crystal  case  functional  remark  result
p(2×2) asymmetric-dimer reconstruction of clean Si(100)  Cl atom (bonded to Si of the surface) of the adsorbed product of the step SiMe3Cl → SiMe3* + Cl*, adsorbed at an areal density of 0.85/nm²  r2SCAN ΔSCF on r2SCAN+rVV10 geometries  its lab check passed, but had no case like this; the product may have lower forms  core-level Cl 2p3/2 binding energy (from the vacuum level of the adsorbate-free surface, calibrated to one measured line) 204.06 eV
OH-terminated α-cristobalite SiO2(101) bearing 4.9 single Si–OH groups per square nanometer  F atom (in CF2O; bonded to C; one of 2 alike) of reacted COF2 (turned into CHF2O2 (with OH from the slab, on Si)), adsorbed at an areal density of 0.61/nm²  PBEsol ΔSCF on r2SCAN+rVV10 geometries  its lab check passed, but had no case like this; other products may be lower  core-level F 1s binding energy (from the vacuum level of the adsorbate-free surface, calibrated to one measured line) 692.91 eV
fluorinated monoclinic HfO2(-111) surface at a F coverage of 18.3 nm⁻²  reaction HfCl* + 3 F* → Hf vacancy + HfF3Cl(g) at a top Hf atom (originally bonded to already come out onto the surface, 6.3 Å from its site, and has 6 F), reconstructed surface, 1.31 nm² cell  r2SCAN+rVV10  not checked against measurements; the surface has many rebuilt forms, and lower ones may exist; the surface is metastable, as it has a lower form  desorption energy of the etch product 2.81 eV
amorphous InGaZnO4  H atom (no metal; nearest O at 1.99 and 2.55 Å; H at 0.774 Å) at an O vacancy holding two H (charge +1; as H2; the missing O was bonded to 2 In and 1 Ga; nearest metals In at 2.1 Å, Ga at 2.3 Å, In at 3.0 Å, Ga at 3.7 Å and Ga at 3.8 Å)  r2SCAN  a learned potential made the glass; it may ionize in a larger cell; this form is never the stable one in HSE06  net s spin on the atom (in its PAW sphere) 0.023 electrons
step NH3* + F* → NH2* + HF* on Mo(110) with a preadsorbed F coverage of 7.1 nm⁻²  slab area 1.12 × 10⁻¹⁴ cm² per cell  rev-vdW-DF2  the layer rearranges into a higher form than its reference, and a lower one may exist  N-H distance in the transition state (breaking bond) 2.07 Å; H-F distance in the transition state (forming bond) 0.96 Å; magnitude of the transition state's imaginary frequency (rigid slab) 144 cm-1; net Bader charge on the adsorbate in the transition state -0.51 e; zero-point correction to the forward barrier -0.10 eV
amorphous Si3N4 with surface densities of 4.3 NH2 and 4.3 NH per nm²  Mo(CO)6 adsorbed, 1.16 nm² of surface per supercell  HSE06-D3(BJ)//r2SCAN+rVV10  not checked against measurements; one patch of a glass that a learned potential made; the slab has a lower form  molecular adsorption energy (negative if bound) -0.67 eV
a-In–Ga–Zn–O with cation ratio In:Ga:Zn = 1:1:2  In atom (neighbours O at 2.14, 2.14, 2.14, 2.16, 2.21 and 2.28 Å; nearest metal Zn at 3.03 Å; 5.08 Å from the defect) at an O vacancy (charge +1; the missing O was bonded to 1 In and 2 Ga; nearest metals Ga at 1.8 Å, In at 2.3 Å, Ga at 3.0 Å, Zn at 3.1 Å and Ga at 3.4 Å)  r2SCAN  a learned potential made the glass; it may ionize in a larger cell; this form is never the stable one in HSE06  net s spin on the atom (in its PAW sphere) 0.004 electrons; net p spin on the atom (in its PAW sphere) 0.001 electrons; net d spin on the atom (in its PAW sphere) 0.000 electrons
Ir(111) with a quarter monolayer of O adsorbed at fcc hollows in a (2×2) pattern  surface Ir atom (bonded to 9 Ir, and to C of the adsorbate; 1.1 Å below the adsorbate-free surface's top heavy atom) beside intact adsorbed Pt(MeCp)Me3, adsorbed at an areal density of 0.98/nm²  PBEsol ΔSCF on r2SCAN+rVV10 geometries  its lab check passed, but had no case like this  core-level Ir 4f7/2 binding energy (from the Fermi level, calibrated to one measured line) 60.35 eV; core-level Ir 4f7/2 binding-energy shift (relative to the substrate's own line) -0.46 eV
S solute at an asymmetric (10 -6 -4 1)/(8 -6 -2 -9) boundary (θ = 70°) in HCP Ru  most stable arrangement found, 1.99 solute atoms per nm²  PBEsol  not checked against measurements; the solute changed the boundary's structure  segregation energy from its most stable site in bulk Ru (negative if bound) (mean per solute atom) -3.21 eV
polar o-HfO2 with 37.5% of the cations replaced by Ce  relaxed lattice parameters and positions (zero stress), one Hf20Ce12O64 SQS, no configurational averaging  r2SCAN+rVV10  the polar phase is strongly distorted  volume per cation site 36.15 Å³; mean polar displacement of the anions from their fluorite sites 0.178 Å
near-interface Si dangling-bond defect backed by one N and two C at nitrided SiO2 on 4H-SiC(11-20)  0.6 Å into the 4H-SiC from interface 1, total charge 0, reaction: Si• + HF → Si-F + H  r2SCAN  one path at one site in one model; not checked against measurements  energy of the initial state relative to the neutral dangling bond alone and HF in the gas -0.07 eV; energy of the transition state relative to the neutral dangling bond alone and HF in the gas 0.66 eV; reaction energy from separated reactants to separated products -0.74 eV
an O vacancy holding two H in amorphous In-Ga-Zn oxide (In:Ga:Zn = 4:1:1)  -  HISS  a learned potential made the glass; not checked against measurements  standard deviation over sites of the reaction energy per H of filling the vacancy from H2 gas (charge +2 when empty and 0 when filled, Fermi level at the conduction band minimum) 0.33 eV